{"formula": "Au2Bi2O2SSe", "sg": "P4mm", "xc": "DFT (PBEsol)", "remark": "doubtful: it includes the strain energy of another functional's geometry", "E_f [eV/atom]": -0.53}
{"formula": "TbRu2B2", "sg": "I4/mmm, no. 139", "xc": "DFT (PBEsol)", "E_f [eV/atom]": -0.46}